r2SCAN predicts that Na3Hg6Sn4F23 (space group C2) has a volume of 17.8 Å³/atom.
HSE06 gives CuAlSn2P4 (space group I-4) an energy of formation of -0.27 eV/atom.
r2SCAN, averaged at 300 K gives Ag2Ca3LiP3 (space group Amm2, no. 38) a mean hole mass of 0.27 mₑ.
r2SCAN gives TcZrSi (space group P-62m, no. 189) a calculated band gap of 0.00 eV.
r2SCAN gives Li2Ag3 (space group R-3m) a net moment of 0.00 μB/atom.
r2SCAN predicts that Os4YLa (space group F-43m, no. 216) has an energy of formation of -0.12 eV/atom.
r2SCAN+rVV10 gives AlSCl (space group Pnma, no. 62) an energy of formation of -1.50 eV/atom.
r2SCAN+rVV10 predicts that Ba4RbSb3O (space group I4/mcm, no. 140) has a volume of 36.7 Å³/atom.
PBEsol predicts that In2Mg3Ba (space group P6/mmm, no. 191) has a net moment of 0.00 μB/atom.
r2SCAN predicts that 3R-ScAgO2 has an electronic permittivity of 5.37, a lowest optical vibration of 93 cm⁻¹, a highest vibration at Γ, with the longitudinal shift of 687 cm⁻¹, a largest principal refractive index of 2.35 and a largest principal Born charge of Sc of 4.29 e.
r2SCAN+rVV10 predicts that BiI2Cl (space group Immm, no. 71) has a mean electron mass of 0.25 m_e.
HSE06 gives InNaTe2 (space group I4/mcm, no. 140) a calculated band gap of 1.34 eV.
r2SCAN+rVV10 predicts that BiLiSe2 (space group Fdd2, no. 43) has a lowest optical vibration of 35 cm⁻¹ and a highest vibration at Γ, with the longitudinal shift of 256 cm⁻¹.
r2SCAN predicts that Sn4PdLi (space group I4/mcm, no. 140) has a volume of 22.0 Å³/atom.
r2SCAN gives YZnPS (space group P3m1) a volume of 21.5 Å³/atom.
phonons alone in PBEsol, at 300 K predicts that LaMgRhIn4 (space group P4/mmm) has a mean free path of electrons at 300 K of 11.6 nm.